Calculated properties

At the r2SCAN+rVV10 level, Pt7Sb (Fm-3m, No. 225) shows a density ρ of 19.63 g/cm^3, a cohesive energy E_c of 5.81 eV atom⁻¹ and a D(E_F) of 1.15 per eV per atom.
At the DFT (r2SCAN) level, YBi3O6 (R3) shows a density ρ of 7.90 g/cm^3, an energy relative to competing phases of 40 meV per atom and a cohesive energy E_c of 4.71 eV atom⁻¹.
At the DFT (r2SCAN) level, La3Ni (Cmcm, No. 63) shows a density ρ of 6.50 g/cm^3 and a cohesive energy E_c of 4.25 eV atom⁻¹.
At the r2SCAN+rVV10 level, ScZr3C3 (C2/m, No. 12) shows a density ρ of 5.63 g/cm^3, an energy relative to competing phases of 29 meV per atom, a cohesive energy E_c of 7.35 eV atom⁻¹ and a D(E_F) of 0.29 per eV per atom.
At the r2SCAN+rVV10 level, CsInTe2 (C2/c, No. 15) shows a density ρ of 4.87 g/cm^3, an energy relative to competing phases of -66 meV per atom and a cohesive energy E_c of 3.02 eV atom⁻¹.
At the DFT (r2SCAN) level, CsRu6Al4As2 (P4/mmm, No. 123) shows a density ρ of 7.15 g/cm^3, an energy relative to competing phases of 110 meV per atom, a cohesive energy E_c of 5.02 eV atom⁻¹ and a D(E_F) of 0.73 per eV per atom.
According to r2SCAN+U, Ti2V2O7 (C2/m) has a density ρ of 3.86 g/cm^3 and an energy relative to competing phases of 89 meV per atom.
According to r2SCAN+rVV10, In4GeTe4 (I-4, No. 82) has a density ρ of 5.63 g/cm^3, an energy relative to competing phases of 20 meV per atom and a cohesive energy E_c of 3.11 eV atom⁻¹.
According to DFT (r2SCAN), SrC2 (strontium acetylide) (Pa-3, No. 205) has a density ρ of 3.16 g/cm^3 and a cohesive energy E_c of 5.78 eV atom⁻¹. In experiments on SrC2 (I4/mmm), the density is 3.26 g/cm³ (X-ray density).
At the DFT (r2SCAN) level, Sr2CoGeO6 (P4/mmm, No. 123) shows a density ρ of 6.08 g/cm^3, an energy relative to competing phases of 105 meV per atom, a cohesive energy E_c of 5.10 eV atom⁻¹ and a D(E_F) of 0.27 per eV per atom.
According to DFT (r2SCAN), ZnGa2GeAs4 (I-42m, No. 121) has a density ρ of 5.29 g/cm^3, an energy relative to competing phases of 1 meV per atom and a cohesive energy E_c of 3.15 eV atom⁻¹.
According to r2SCAN+rVV10, LiBa2BiTe (P6_3/mmc, No. 194) has a density ρ of 5.53 g/cm^3, an energy relative to competing phases of 2 meV per atom and a cohesive energy E_c of 3.69 eV atom⁻¹.